First-principles data

Formula; Space group; Functional; Result
BaZn2; P6/mmm; MACE-MPA-0 (machine-learned potential); cell volume per atom 29.0 Å^3/atom
Ca2Ru; Fm-3m; PET-OMAD-S (machine-learned potential); heat of formation 0.48 eV per atom
Co4Al3Ge; P4/mmm; LDA; magnetic moment per atom 0.01 Bohr magnetons per atom
Ba2Ca2SiGeSe8; Pm; r²SCAN; cell volume per atom 28.7 Å^3/atom